DFT results

AlSb (I-4m2) / GGA-PBE / lattice parameter along the a axis 5.466 Å / unit-cell edge length c 3.139 Å / density 5.267 g/cm³ / mean NN distance 2.843 Å / minimum atomic pair distance r_min 2.843 Å; vs measured: AlSb (F-43m): density 4.26 g/cm³ (300 K)
trigonal Ga2SeS (P3m1, no. 156), As replacing Se (site 2 of 2), on 1 of 8 sublattice sites / DFT-LDA (remark: doubtful: it includes the strain energy of another functional's geometry) / energy of substitution 1.52 eV
TaRuO4 (Cmmm) / GGA-PBE / mean density of states in a window of roughly ±0.2 eV centred on EF 0.610 states/eV per atom
orthorhombic Ni2GaSb (Pmn21, no. 31) / GGA-PBE / mean density of states in a window of roughly ±0.2 eV centred on EF 0.312 states/eV per atom